When CdCuI3 [C2/m] is calculated with rVV10, the mean distance between the copper site and the 4 closest atoms is 2.604 Å.

When CuCdGaTe3 [Cm] is calculated with DFT-PBEsol, the mean distance between the copper site and the 4 closest atoms is 2.546 Å.

When In3CuSr2 [Cm] is calculated with DFT-r2SCAN, the mean distance between the copper site and the 4 closest atoms is 2.788 Å.

We ran DFT-r2SCAN on HgCu2Cl2Br2 [C2] and found that its mean distance between the copper site and the 4 closest atoms is 2.378 Å.